Q: What does r²SCAN+rVV10 give for KTlRuCl4 (space group I4mm, tetragonal)?
A: The net spin moment is 0.0 μB/atom.

Task: estimate the HSE06 result for Sr2La2N3Cl (space group R-3m, rhombohedral) (spin polarization neglected).
Answer: calculated smallest direct gap 1.59 eV and crystal density 5.36 g/cm³

Task: estimate the r2SCAN result for Zr2SbAs (space group R3m).
Answer: calculated band gap E_g 0.0 eV

Task: estimate the r²SCAN+rVV10 result for RbOH·2H2O (space group P42mc, tetragonal).
Answer: net spin moment 0.0 μB/atom